Simulation summary

[HSE06] Y4TaN5 (space group I4), (110) surface, 5.3 Å film: work function = 2.44 eV
[r²SCAN] orthorhombic intermetallic Sc₆Au₅Ga(0 1 0) surface (space group Cmmm, orthorhombic), 14.3 Å thick film: work function = 3.75 eV
[r²SCAN] orthorhombic scandium rhodium germanide (Sc₆Rh₅Ge) (space group Immm, orthorhombic), (0 0 1)-oriented surface, 20.5 Å thick film: work function = 3.79 eV
[vdW-DF-C09] orthorhombic intermetallic Mg₃LaY₂Ir₃(0 1 0) surface (space group Amm2, orthorhombic), 12.5 Å thick film: work function = 2.55 eV
[BLYP+D3] tetragonal indium selenide (In₂Se₅) (space group I4/m, tetragonal), (1 0 0)-oriented surface, 3.6 Å thick film: work function = 5.51 eV
[PBEsol] intermetallic Ca₄PtAu, thin (001)-oriented layer, around 11 Å in thickness, indices relative to the ordered structure's axes, outermost Ca exchanged for Sr: work function = 2.75 eV
[r²SCAN] hexagonal intermetallic Mg₃Ir₂PtIn₃(10-10) surface (space group P-62m, hexagonal), 6.6 Å thick film (remark: doubtful): work function = 4.24 eV
[TM] intermetallic Mg₃In₂Ga, thin (010)-oriented layer, film thickness ca. 14 Å, Miller indices {110} in the underlying tetragonal lattice, Ge substitution at the outermost Ga positions: work function = 3.77 eV
[HSE06] intermetallic SrAg₂In₅, thin (010)-oriented layer, around 12 Å in thickness, indices relative to the ordered structure's axes, outermost In exchanged for Pb: work function = 3.66 eV
[optPBE-vdW] KSrBi, (10-10) film, about 10 Å thick, with Sb for the outermost Bi: work function = 3.63 eV
[r²SCAN] nickel tantalum sulfide (NiTa₂S₆), V_Ta⁰ in a sheet, 27-atom supercell (remark: doubtful): work function = 5.19 eV
[PBEsol] orthorhombic cesium silver chloride (Cs₂AgCl) (space group Cmcm, orthorhombic), (0 0 1)-oriented surface, 19.5 Å thick film: work function = 2.00 eV
[HISS+SOC] tetragonal intermetallic CaLa₂Pt₂(1 0 0) surface (space group P4/mbm, tetragonal), 11.9 Å thick film: work function = 2.77 eV
[LDA] Pd5SnSe2 (space group I4/mmm), sheet, 2 layers: work function = 5.01 eV
[HSE06] Nb3Pd, (010) film, about 9 Å thick ({110} on the underlying cubic axes): work function = 4.30 eV
[HSE03+SOC] calcium nickel silicide (CaNiSi₂), thin (11-20)-oriented layer, around 8 Å in thickness, indices relative to the ordered structure's axes, outermost Ca exchanged for Ba: work function = 2.81 eV